Calculated properties

bare wurtzite ZnO(10-10), F atom (in C5HF6O2; bonded to C; one of 6 alike) of reacted hexafluoroacetylacetone (enol) (split into C5HF6O2 (on Zn) and H (on O)), coverage 0.75 per nm² | r²SCAN+rVV10 (remark: other products may be lower) | F–C bond length 1.35 Å | Δz above the uppermost heavy atom of the adsorbate-free surface 2.6 Å
α-cristobalite SiO$_2$(101) surface with 4.9 F atoms per nm², F atom (in CF2; bonded to C; one of 2 alike) of reacted CF2 (turned into CF3 (with F from the slab, on Si)), adsorption density 0.61 nm⁻² | r²SCAN+rVV10 (remark: other products may be lower) | F–C bond length 1.35 Å | Δz above the uppermost heavy atom of the adsorbate-free surface 0.7 Å